Co3NiPt2 (C2/m, No. 12) by GGA-PBEsol (remark: without LO-TO splitting) => highest zone-center phonon frequency 282 cm⁻¹